DFT results

## alpha-cristobalite SiO$_{2}$ (101) surface carrying 4.9 × 10¹⁴ single silanols/cm², band of the rock of CH3 bonded to C (the lower in wavenumber of 2 such; 4 modes per cell) at the reacting site after the step O-H* + Ru(EtCp)(dmpd) → O-Ru(dmpd)* + EtCpH (dmpd = 2,4-dimethylpentadienyl), in-plane cell area of 1.6 nm²
DFT-PBEsol results
remark: such values missed their lab check in r2SCAN+rVV10; the product may have lower forms
harmonic wavenumber (intensity-weighted mean): 995 cm-1